With DD-RSH-CAM, we obtain for rhombohedral lead(II) zirconate (PbZrO3) (R-3, No. 148) (using the CaZrO3 cell parameters) a calculated minimum vertical band gap of 4.416 eV.
With r2SCAN meta-GGA, we obtain for cubic Ta6GaSi (Pm-3, No. 200) a heat of formation of -0.20 eV atom⁻¹.